HfSiO4 (I41/amd), Si on Hf's site next to a vacancy of O, charge -1, spin 1/2, about C1 symmetry, nucleus: O with 1 Si at 1.61 Å and 1 Hf at 2.02 Å, 2.54 Å from the atom with the most spin by HSE => Fermi contact hyperfine coupling a_iso of ¹⁷O -22.3 MHz, ¹⁷O anisotropic hfi parameter (A∥ − a)/2 -5.38 MHz, CQ(¹⁷O) -3.34 MHz, ηQ 0.24, spin density integrated over the atom's Voronoi cell 0.040 electrons, Ns↑ − Ns↓ in the atom's PAW sphere 0.003 electrons
m-zirconia, Pt-on-Zr substitution, charge -1, spin 1/2, about C1 symmetry, nucleus: O with 1 Pt at 2.12 Å and 3 Zr at 2.16 to 2.31 Å, 2.12 Å from the atom with the most spin by HSE (remark: this charge is never the stable one) => Fermi contact hyperfine coupling a_iso of ¹⁷O -7.83 MHz, ¹⁷O anisotropic hfi parameter (A∥ − a)/2 -2.41 MHz, CQ(¹⁷O) -4.02 MHz, ηQ 0.15, spin density integrated over the atom's Voronoi cell 0.011 electrons, Ns↑ − Ns↓ in the atom's PAW sphere 0.001 electrons
α-alumina (R-3c), complex formed by a Zn-on-Al substitution and an Y-on-Al substitution, charge +1, spin 1, about C1 symmetry, nucleus: O with 3 Al at 1.89 to 2.11 Å, with the most spin by r²SCAN on HSE06 geometries (remark: in a test radical the isotropic part was over 25% off the all-electron value) => Fermi contact hyperfine coupling a_iso of ¹⁷O -41.3 MHz, ¹⁷O anisotropic hfi parameter (A∥ − a)/2 -49.6 MHz
alpha-quartz germanium dioxide, complex formed by a Si-on-Ge substitution and an Al-on-Ge substitution, charge +1, spin 1, about C1 symmetry, nucleus: O with 1 Si at 1.60 Å and 1 Ge at 1.76 Å, 4.94 Å from the atom with the most spin by HSE => Fermi contact hyperfine coupling a_iso of ¹⁷O -4.01 MHz, ¹⁷O anisotropic hfi parameter (A∥ − a)/2 -5.67 MHz, CQ(¹⁷O) -6.12 MHz, ηQ 0.19, spin density integrated over the atom's Voronoi cell 0.062 electrons, Ns↑ − Ns↓ in the atom's PAW sphere 0.002 electrons